Calculated properties

DFT (PBEsol) run on V3Al [Pm-3n], Zn substituting for Al, 1 in 8 (remark: doubtful) finished: density of states within about 0.4 eV of the Fermi level = 1.476 states/eV per atom, net spin moment of the cell = 0.035 μB
rSCAN run on Ag3Cr3Se2STe3 [Cm] (remark: doubtful: so small a gap may close between the k-points) finished: calculated band gap = 0.1 eV
MACE-MPA-0 (machine-learned potential) run on Zr2PdNiSn2 [R3m], neutral Sn-on-Ni antisite, 24-atom cell, from the pure elements finished: formation energy = 3.4 eV
DFT (PBE) run on Al5InP2As3Sb [Cm] (remark: doubtful: it includes the strain energy of another functional's geometry) finished: energy of mixing from In6P2As3Sb and Al6P2As3Sb in the Cm structure = 17.05 meV/atom